DFT results

TaIr3 [P6_3/mmc] was studied in r²SCAN, where its iridium electric field gradient (V_zz) equals -11.8 ×10²¹ V/m² and its EFG asymmetry parameter η at the Ir site equals 0.48. Within r2SCAN+rVV10, Na2LiNp3Se6 [C2/m] is found to have an energy above the convex hull of 7 meV per atom. TaCrP [Pnma] was studied in r2SCAN with spin–orbit coupling, where its Cr orbital magnetic moment (spin quantization axis along b) equals 0.038 μB and its m_L(Cr) with spins along the a direction equals 0.035 μB. Within r²SCAN, Ba8Mg2Ag [C2/m] is found to have a ρλ along the worst axis of 83.0 ×10⁻¹⁶ Ω m². Within r2SCAN with spin–orbit coupling, Ni7Rh2Cu [P-1] is found to have a magnetocrystalline anisotropy constant of 0.27 MJ/m³, a MCA energy of 0.021 meV per magnetic atom, a magnetocrystalline anisotropy field μ₀H_A of 0.95 T, a magnetic hardness parameter κ of 0.82 and an upper limit of the energy product of 100 kJ/m³. Within r²SCAN, AuVS2 [P63/mmc] is found to have a size of the spin moment per vanadium atom with spin-orbit interaction included of 0.78 μB. A Ba antisite on the Y site in BaY4Si5O17 [P2_1/m] (defect at 4f (0.35, 0.66, 0.02), synthesis conditions under which it forms most readily) was studied in r2SCAN with HSE06 band edges (remark: further charges may be stable), where its E_form at the VBM (q = 0) equals 2.43 eV and its E_form at the VBM (q = -1) equals 4.17 eV. rhombohedral MgAl2Se4(0001) covered by orthorhombic SnS(100) was studied in r2SCAN+rVV10 with HSE06 band edges (remark: this method missed its lab check), where its conduction band step from MgAl2Se4 to SnS equals -0.02 eV. Hole transport in AgCu2SbS4 [I-42m] was studied in HSE06 with spin–orbit coupling, where its absolute Seebeck coefficient S(T = 900 K) at doping level N = 1e+18 cm⁻³ equals 315 μV K⁻¹, its absolute Seebeck coefficient S(T = 900 K) at doping level N = 1e+19 cm⁻³ equals 502 μV K⁻¹, its absolute Seebeck coefficient S(T = 900 K) at doping level N = 1e+20 cm⁻³ equals 318 μV K⁻¹ and its absolute Seebeck coefficient S(T = 900 K) at doping level N = 1e+21 cm⁻³ equals 151 μV K⁻¹. Ca3NS [C2/c] was studied in HSE, where its computed E_g (direct) equals 0.98 eV. EuIrAl4Si2 [P4/mmm] was studied in r²SCAN, where its silicon electric field gradient (V_zz) equals 0.93 ×10²¹ V/m². Within r2SCAN with HSE06 band edges, Co on Ta's site in Sr2InTaO6 [C2/m] (in the growth that favours it most) is found to have an E_form (E_F at midgap) of 0.37 eV. Within r2SCAN with spin–orbit coupling, Fe2RuGe [Pmmm] is found to have a magnetocrystalline anisotropy constant of 0.040 MJ/m³ and a MCA energy of 0.0064 meV per magnetic atom. Within r2SCAN with spin–orbit coupling, Tl3Mn2GeCl9 [P-3m1] is found to have a manganese orbital moment m_orb for S ∥ c of 0.005 μB and a m_L(Mn) with spins along the a direction of 0.005 μB. Within r²SCAN, the 193Ir Mössbauer parameters of LaZrTaIr2 [I-4m2] is found to have an electric quadrupole splitting at the iridium nucleus of -3.72 mm/s, an iridium electric field gradient (V_zz) of -23.3 ×10²¹ V/m² and an EFG asymmetry parameter η at the Ir site of 0.46. La2Pt2Ag3 [C2/m] was studied in r²SCAN, where its EFG asymmetry parameter η at the La site equals 0.64, its platinum electric field gradient (V_zz) equals 28.3 ×10²¹ V/m² and its EFG asymmetry parameter η at the Pt site equals 0.88.